First-principles data

formula, symmetry, theory, result
Ca2MgI6, P-31m, r²SCAN+rVV10 shifted to the HSE06 gap, RI (long-wavelength limit) 1.98; electronic contribution to the dielectric constant 3.91; n(589 nm) 2.04; zero-frequency electronic birefringence Δn(0) 0.028; optical birefringence at 589 nm 0.033; νd 23
AtCl3, No. 36, r²SCAN+rVV10 shifted to the HSE06 gap, RI (long-wavelength limit) 2.22; electronic contribution to the dielectric constant 4.92; n(589 nm) 2.38; zero-frequency electronic birefringence Δn(0) 0.772; optical birefringence at 589 nm 0.916; lowest photon energy with direct absorption coefficient α_dir ≥ 1 μm⁻¹ 2.67 eV
RbMn3O6, No. 12, r²SCAN+U shifted to the HSE06 gap, RI (long-wavelength limit) 2.03; electronic contribution to the dielectric constant 4.10; n(589 nm) 2.11; zero-frequency electronic birefringence Δn(0) 0.356; optical birefringence at 589 nm 0.421; lowest photon energy with direct absorption coefficient α_dir ≥ 1 μm⁻¹ 2.70 eV
CdNiF6, No. 148, r²SCAN+U shifted to the HSE06 gap, RI (long-wavelength limit) 1.81; electronic contribution to the dielectric constant 3.29; n(589 nm) 1.88; zero-frequency electronic birefringence Δn(0) 0.022; optical birefringence at 589 nm 0.028; νd 15
C7H6BFO3, No. 2, r²SCAN+rVV10 shifted to the HSE06 gap, RI (long-wavelength limit) 1.78; electronic contribution to the dielectric constant 3.17; n(589 nm) 1.84; zero-frequency electronic birefringence Δn(0) 0.485; optical birefringence at 589 nm 0.570; νd 16
Na2BaPbO4, I-42m, r²SCAN shifted to the HSE06 gap, RI (long-wavelength limit) 1.92; electronic contribution to the dielectric constant 3.68; n(589 nm) 2.01; zero-frequency electronic birefringence Δn(0) 0.012; optical birefringence at 589 nm 0.004; νd 12
BeP2, C2/c, r²SCAN shifted to the HSE06 gap, RI (long-wavelength limit) 2.94; electronic contribution to the dielectric constant 8.67; n(589 nm) 3.22; zero-frequency electronic birefringence Δn(0) 0.031; optical birefringence at 589 nm 0.043; lowest photon energy with direct absorption coefficient α_dir ≥ 1 μm⁻¹ 2.19 eV
ordered KHg0.5Zn0.5Br3, No. 146, r²SCAN+rVV10 shifted to the HSE06 gap, RI (long-wavelength limit) 1.86; electronic contribution to the dielectric constant 3.47; n(589 nm) 1.94; zero-frequency electronic birefringence Δn(0) 0.179; optical birefringence at 589 nm 0.216; νd 14
NaAgSr2Cl6, No. 146, r²SCAN+rVV10 shifted to the HSE06 gap, RI (long-wavelength limit) 1.68; electronic contribution to the dielectric constant 2.81; n(589 nm) 1.70; zero-frequency electronic birefringence Δn(0) 0.010; optical birefringence at 589 nm 0.011; νd 46
NaIn2GaF6, No. 225, r²SCAN shifted to the HSE06 gap, RI (long-wavelength limit) 1.82; electronic contribution to the dielectric constant 3.32; n(589 nm) 1.89; νd 18; lowest photon energy with direct absorption coefficient α_dir ≥ 1 μm⁻¹ 4.26 eV; computed onset–gap separation (E_onset − E_gap) 0.18 eV
ordered Ba0.5Sr0.5Si2O2N2, No. 1, r²SCAN shifted to the HSE06 gap, RI (long-wavelength limit) 1.81; electronic contribution to the dielectric constant 3.28; n(589 nm) 1.83; zero-frequency electronic birefringence Δn(0) 0.029; optical birefringence at 589 nm 0.030; νd 54
Mn2FeF6, No. 136, r²SCAN+U shifted to the HSE06 gap, RI (long-wavelength limit) 1.52; electronic contribution to the dielectric constant 2.32; n(589 nm) 1.54; zero-frequency electronic birefringence Δn(0) 0.015; optical birefringence at 589 nm 0.015; νd 56
C4H16CaCl2N8O4, P21/c, r²SCAN+rVV10 shifted to the HSE06 gap, RI (long-wavelength limit) 1.60; electronic contribution to the dielectric constant 2.57; n(589 nm) 1.62; zero-frequency electronic birefringence Δn(0) 0.072; optical birefringence at 589 nm 0.078; νd 51
C14H14O2S2, No. 15, r²SCAN+rVV10 shifted to the HSE06 gap, RI (long-wavelength limit) 1.85; electronic contribution to the dielectric constant 3.42; n(589 nm) 1.91; zero-frequency electronic birefringence Δn(0) 0.363; optical birefringence at 589 nm 0.447; νd 17
Cs2TiBr2F4, I4/mmm, r²SCAN+rVV10 shifted to the HSE06 gap, RI (long-wavelength limit) 1.73; electronic contribution to the dielectric constant 2.98; n(589 nm) 1.77; zero-frequency electronic birefringence Δn(0) 0.176; optical birefringence at 589 nm 0.221; νd 24
K2CaHgBr6, No. 146, r²SCAN+rVV10 shifted to the HSE06 gap, RI (long-wavelength limit) 1.84; electronic contribution to the dielectric constant 3.39; n(589 nm) 1.91; zero-frequency electronic birefringence Δn(0) 0.015; optical birefringence at 589 nm 0.013; νd 17